{"compound": "amorphous InGaZnO4 slab bearing 6.9 OH per square nanometer of surface", "system": "band of the symmetric C-H stretch of CH3 bonded to Si (2 modes per cell) at the reacting site before the step O-H* + O-SiMe2(NMe2)* → (O)2SiMe2* + HNMe2 (earlier: SiMe2(NMe2)2 binds at O-H and loses NMe2 as HNMe2), A_cell = 1.2 nm²", "method": "PBEsol", "remark": "such values missed their lab check in r2SCAN+rVV10; one small patch, and a learned potential made the glass", "intensity-weighted average harmonic wavenumber [cm⁻¹]": 2933}
{"compound": "α-cristobalite SiO2(101) surface with 4.9 NH2 groups per nm²", "system": "etch step (*O)2SiF2 + HF(g) → (*O)SiF3 + *OH (HF breaking the Si-O back bond; once the site has reacted with 1 HF), 1.63 nm² slab model", "method": "HSE06-D3(BJ)//r2SCAN+rVV10 with a ωB97M-V cluster correction", "remark": "r2SCAN+rVV10 missed its lab check on barriers; the surface is metastable, as it has a lower form", "activation energy from the adsorbed state [eV]": 1.41, "transition-state energy relative to the separated reactants [eV]": 0.81, "E_a (reverse) [eV]": 0.92}